DFT results

Task: estimate the DFT-r2SCAN result for Nb2FeCo intermetallic in R-3m (remark: the magnetic order is undecided).
Answer: magnetization M 0.0 μB per atom

Q: What does DFT-r2SCAN give for gallium hafnium tantalum nitride (Ga2HfTaN5) in Pna2_1?
A: The magnetization M is 0.0 μB per atom.

Task: estimate the DFT-r2SCAN result for cobalt nickel silicide (CoNiSi4) in R-3m.
Answer: magnetization M 0.0 μB per atom

Task: estimate the DFT-r2SCAN result for Ti5Mo2 intermetallic in R-3m.
Answer: magnetization M 0.1 μB per atom